## cubic BN, P_{N}, neutral charge state
DFT-PBEsol results
radial distance R of the 4 nearest B atoms from P: 1.77 Å
P–B stretching force constant for the 4 nearest B neighbors: 24.7 eV/Å²